DFT results

When HF-mediated aqueous Si-O bond scission in Si(OH)3-OSi(CH3)3, modelling a silylated oxide or a low-k film (3 further explicit waters, etchant at 1 mol/L, associative path) is calculated with ωB97M-V/C-PCM//B3LYP-D4 (remark: this method missed its lab check; the change with temperature is unreliable), the per-bond log10 TST rate (rate in s⁻¹) for 1 M etchant at T = 80 °C is -0.8.
When Fe on N's site in ZrN (Fm-3m) is calculated with optB86b-vdW on r2SCAN geometries (remark: not checked against measurements), the heat of solution of iron (references: bulk Fe, N2) is 6.03 eV.
When the formation of CH2CH2OH* and H* from CH3CH2OH* on the Ru(0001) slab with Cp preadsorbed at a surface density of 1.9 nm⁻² (1.59 nm² cell) is calculated with RPBE//rev-vdW-DF2, the Ea,rev (from separately adsorbed products) is 0.88 eV.
When a Zn atom (neighbours O at 1.93, 1.99 and 2.00 Å; H at 1.65 Å; nearest metal Zn at 2.84 Å; 1.65 Å from the defect) at an O vacancy holding one H (charge -1; as H on metal; the missing O was bonded to 1 In, 1 Ga and 2 Zn; nearest metals Zn at 1.9 Å, Zn at 2.0 Å, Ga at 2.0 Å, In at 2.2 Å and Zn at 2.8 Å) in amorphous oxide with a metal composition of In:Ga:Zn = 1:3:6 is calculated with HSE06 on r2SCAN geometries (remark: such values missed their lab check; a learned potential made the glass; it may ionize in a larger cell; metals trap two of the electrons, and in HSE06 such forms are almost never as stable as charge +1), the zinc-67 quadrupolar coupling C_Q is 17.8 MHz and the asymmetry parameter of the nuclear quadrupole interaction is 0.37.
We ran PBEsol on r2SCAN geometries on Va_N-mediated Be_N diffusion in TiAlN2 (I4_1/amd, No. 141) (an ordered alloy) (remark: the same calculation in r2SCAN missed its lab check; diffusion in real samples may be far faster) and found that its diffusion activation energy at the equilibrium vacancy concentration, N2 reference is 5.40 eV.
When the gas-phase reaction of Rh(CH2CHCH2)(CO)2 with N2H4 giving the oxidative-addition product Rh(CH2CHCH2)(NH2)2(CO)2 is calculated with transition-state theory with Eckart tunneling on PBE0-D3(BJ)//ωB97X-D3(BJ) (remark: the same calculation in ωB97M-V missed its lab check on rates; spin-contaminated; may be far slower at low pressure), the decadic logarithm of the reaction rate constant in cm³ per molecule per second at 100 °C in the high-pressure limit is -41.8, the decadic logarithm of the reaction rate constant in cm³ per molecule per second at 200 °C in the high-pressure limit is -36.0, the decadic logarithm of the reaction rate constant in cm³ per molecule per second at 300 °C in the high-pressure limit is -32.2 and the decadic logarithm of the reaction rate constant in cm³ per molecule per second at 400 °C in the high-pressure limit is -29.4.
We ran DFT-HSE06 on a complex of Sn on the Hf site and interstitial O in m-HfO2 (charge -1, spin 1/2, about C1 symmetry, nucleus: Hf with 7 O at 2.04 to 2.25 Å, 3.19 Å from the atom with the most spin) (remark: this charge is never the stable one; the isotropic part lacks core polarization) and found that its hafnium-177 hyperfine interaction tensor eigenvalue closest to zero is -10.1 MHz, its principal component of A(¹⁷⁷Hf) with the second-largest magnitude is -10.3 MHz and its ¹⁷⁷Hf HFC principal value Aii (greatest in magnitude) is -11.3 MHz.
When the band of the Si-O stretch of OH bonded to Hf and Si (one mode per cell) at the reacting site before the step O-HfCl3* + MeNH2 → O-HfCl2(NHMe)* + HCl (earlier: HfCl4 binds at O-H and loses Cl as HCl) on hydroxylated (101) face of α-cristobalite SiO2 with 4.9 OH nm⁻² present as single silanols (1.6 nm² cell) is calculated with DFT-PBEsol (remark: not checked against measurements; less sure, as it couples to atoms that were held; rough, from few k-points), the infrared intensity per cell, sum of the two in-plane polarizations is 440 km/mol.
When initially bare 4H-SiC(11-20), after adsorbing 1.9 Br per nm² (1.07 nm² cell) is calculated with r2SCAN+rVV10 (remark: this method missed its lab check on level shifts), the modification-induced vacuum level shift, measured against the potential deep inside the slab is 0.04 eV.
When an O atom (bonded to 1 In, 1 Ga and 1 Zn; 3.29 Å from the defect) at an O vacancy holding one H (charge -1; as H on metal; the missing O was bonded to 1 In and 2 Ga; nearest metals Ga at 1.8 Å, Ga at 2.0 Å, In at 2.5 Å, Zn at 3.3 Å and Ga at 3.4 Å) in amorphous oxide with a metal composition of In:Ga:Zn = 1:4:1 is calculated with HSE06 on r2SCAN geometries (remark: such values missed their lab check; a learned potential made the glass; it may ionize in a larger cell; metals trap two of the electrons, and in HSE06 such forms are almost never as stable as charge +1; the sign means little, as η is near 1), the NQCC C_Q for ¹⁷O is -5.31 MHz.
We ran LAK on r2SCAN geometries on a Ga atom (bonded to 5 O; 3.18 Å from the defect) at interstitial H (charge +1; as a hydroxyl; nearest metals In at 2.5 Å, In at 2.6 Å, In at 2.8 Å, Ga at 2.8 Å and In at 3.1 Å) in amorphous In-Ga mixed oxide with a molar In-to-Ga ratio of 2:1 (remark: such values missed their lab check; a learned potential made the glass) and found that its ⁷¹Ga quadrupolar coupling constant C_Q is 16.4 MHz.
When the aqueous cleavage of the Ge-Ge bond of Ge(GeH3)(OH)2-GeH3 (a cluster model of germanium) by F⁻ (2 further explicit waters, etchant at 1 mol/L, an alternative to the lowest path found, direct path with no adduct) is calculated with ωB97M-V/SMD//B3LYP-D4 (remark: this method missed its lab check; ωB97M-V's barriers for Ge and SiGe are far above those from measured etch rates), the activation free energy at 25 °C (largest rise from the reactants or any earlier minimum) is 106.6 kJ mol⁻¹.
We ran ωB97M-V/C-PCM//B3LYP-D4 on Si-H bond oxidation by H2O2 with NH3 in aqueous solution, SiH(GeH3)2-H cluster model of SiGe (3 further explicit waters, etchant at 1 mol/L, its parts already together, multistep oxidation) (remark: this method missed its lab check) and found that its Gibbs energy change ΔG for forming the prereaction complex from the separated reactants at 25 °C is 42.4 kJ mol⁻¹, its Gibbs free energy of the first transition state (Si-O bond formation and H transfer) relative to the separated reactants at 25 °C is 66.0 kJ mol⁻¹, its Gibbs energy of the addition intermediate at 25 °C measured from the isolated reactants is 51.7 kJ mol⁻¹, its Gibbs free energy of TS2 (H–O bond formation, Si–H and O–O bond cleavage) relative to the separated reactants at 25 °C is 119.0 kJ mol⁻¹ and its relative Gibbs energy of the post-reaction complex (25 °C, separated reactants as zero) is -381.5 kJ mol⁻¹.
We ran DFT-HSE06 on H interstitial near the Si(001) interface with Si2N2O (0.5 Å into the Si from interface 1, bonded to 1 Si at charge +1, bonded to 1 Si at charge -1) (remark: one site in one model) and found that its total spin magnetic moment (q = +1) is 0.00 μ_B, its nearest-neighbour distance of the H atom (H–Si), q = +1 is 1.503 angstrom and its intrinsic atomic orbital (IAO) partial charge of H in charge state +1 is -0.16 e.
We ran r2SCAN+rVV10 on the reaction Al-O + H2 → Al-H + H-O of one molecule with one Al-O bond in amorphous HfAl2O5 (at one 1.79 Å bond picked as typical, with the attacked Al bonded to 4 O, and the leaving O to 1 Al and 2 Hf at angles of 120° and 128° to the bond) (remark: a learned potential made the glass) and found that its calculated band gap at Γ of the host cell before the molecule is added is 4.47 eV and its calculated zone-center band gap of the supercell with the intact molecule next to the reaction site is 4.48 eV.
When an O atom (neighbours Zn at 1.94 Å (which has 4 O), Zn at 1.99 Å (4 O), Zn at 2.10 Å (5 O), In at 2.15 Å (6 O); 3.1 Å from the defect) at an O vacancy (charge +2; the missing O was bonded to 4 Zn; nearest metals Zn at 2.2 Å, Zn at 2.2 Å, Zn at 2.3 Å, Zn at 2.6 Å and In at 2.9 Å) in amorphous In-Zn oxide (In:Zn = 1:5) (1 eV broadening, energy scale calibrated to ZnO's measured peak) is calculated with r2SCAN with half a core hole (remark: not checked against measurements; a learned potential made the glass), the O K-edge XAS peak cross-section (1st of 2 peaks) is 1.13 Mb and the O K-edge XAS intensity at the top of peak 2 of 2 (as a cross section) is 0.79 Mb.